Computed values

CCSD(T)//ωB97X-D3(BJ) predicts that the gas-phase dissociation CF3OH → CF2OH + F (parent molecule: trifluoromethanol) (remark: not checked against measurements) has a BDE at 0 K of 5.47 eV.
ωB97M-V//ωB97X-D3(BJ) gives the gas-phase dissociation AgCl(PH3) → Ag(PH3) + Cl (remark: not checked against measurements) a BDE at 0 K of 4.39 eV.
PBE0-D3(BJ)//ωB97X-D3(BJ) gives the gas-phase dissociation GeFI2 → GeFI + I (remark: not checked against measurements) a BDE at 0 K of 1.00 eV.
PBE0-D3(BJ)//ωB97X-D3(BJ) predicts that the Nb–H bond in gas-phase NbH (remark: not checked against measurements) has a BDE at 0 K of 2.55 eV.
B2GP-PLYP-D3(BJ)//ωB97X-D3(BJ) gives the SiN + H channel of gas-phase HNSi dissociation (parent molecule: iminosilylene) (remark: not checked against measurements) a BDE at 0 K of 5.54 eV.
ωB97M-V//ωB97X-D3(BJ) gives the gas-phase dissociation CHF2OCH3 → CHF2OCH2 + H (parent molecule: difluoromethyl methyl ether) (remark: not checked against measurements) a BDE at 0 K of 4.23 eV.
ωB97M-V//ωB97X-D3(BJ) predicts that the gas-phase dissociation Zn(NEtMe) → Zn + NEtMe (remark: not checked against measurements) has a BDE at 0 K of 0.34 eV.
B2GP-PLYP-D3(BJ)//ωB97X-D3(BJ) predicts that the GeH(C2H4) + H channel of gas-phase GeH2(C2H4) dissociation (remark: not checked against measurements) has a BDE at 0 K of 2.82 eV.
PBE0-D3(BJ)//ωB97X-D3(BJ) predicts that the gas-phase dissociation SiMe2(SMe) → SiMe(SMe) + CH3 (remark: not checked against measurements) has a BDE at 0 K of 2.27 eV.
CCSD(T)//ωB97X-D3(BJ) gives the gas-phase dissociation RhOI2 → RhOI + I (remark: not checked against measurements; some of this molecule's thresholds have a large triples correction) a BDE at 0 K of 2.03 eV.
ωB97M-V//ωB97X-D3(BJ) gives the Lu–Br bond in gas-phase LuBr (remark: not checked against measurements; includes a large, rough spin-orbit shift; an atom's spin-orbit lowering may be too small) a BDE at 0 K of 4.85 eV.
PBE0-D3(BJ)//ωB97X-D3(BJ) gives the gas-phase dissociation CaF2 → CaF + F (remark: not checked against measurements) a BDE at 0 K of 5.82 eV.